DFT results

FePt₂Hg [P4/mmm], (110) surface plane, 4.1 Å film by LDA → work function 5.0 eV